compound & system & functional & remark & NQCC C_Q for ¹⁷O [MHz] & ηQ \\
\hline
amorphous In-Zn-O with In:Zn = 1:2 & O atom (bonded to 1 In and 3 Zn; 3.01 Å from the defect) at interstitial H (charge -1; as H on metal; nearest metals Zn at 1.5 Å, In at 2.2 Å, Zn at 2.5 Å, In at 2.6 Å and Zn at 2.8 Å) & r²SCAN & such values missed their lab check; a learned potential made the glass; usually not the lowest form at this charge; includes a lasting rearrangement of the glass & 4.33 & 0.13 \\